Calculations on MoNbO8V (#8) with r2SCAN meta-GGA yield a formation energy of -2.46 eV/atom.
Calculations on cubic O3W with WC yield a formation energy of -2.17 eV/atom. When it is measured, the formation enthalpy is -843 kJ/mol (ReO3 type).
Calculations on OSeZr (#119) with BLYP (remark: doubtful: it includes the strain energy of another functional's geometry) yield a formation energy of -1.85 eV/atom.
With DFT (PBE), we obtain for Co2O4PdPt (#10) a formation energy of -0.86 eV/atom.